{"formula": "Cd-substituted ZnS in the zinc blende structure, with a Cd cation site fraction of 41.7%", "case": "σ = 0, single SQS configuration, Zn28Cd20S48", "xc": "LDA", "remark": "not checked against measurements", "ΔE vs. wurtzite (B4) [meV per formula unit]": -8.1}
{"formula": "layered hexagonal (held flat) AlN with Ca on 4.17% of the cation sites and Sn on 4.17% of the cation sites", "case": "stress-free, one quasi-random Al44Ca2Sn2N48 cell", "xc": "HSE06 on r2SCAN+rVV10 geometries", "remark": "not checked against measurements", "ΔE vs. wurtzite (B4) [meV per formula unit]": 231.9}
{"formula": "rs-Zn0.67Mg0.33O with 16.7 cation% Ca", "case": "σ = 0, single SQS configuration, Zn24Mg16Ca8O48", "xc": "r2SCAN", "remark": "the same calculation in r2SCAN+rVV10 missed its lab check", "ΔE vs. wurtzite (B4) [meV per formula unit]": 4.6}
{"formula": "Be-Sn co-doped h-BN-like GaN (25% Be, 25% Sn of cation sites), constrained to be planar", "case": "σ = 0, single SQS configuration, Ga24Be12Sn12N48", "xc": "r2SCAN+rVV10", "remark": "not checked against measurements", "ΔE vs. wurtzite (B4) [meV per formula unit]": 354.1}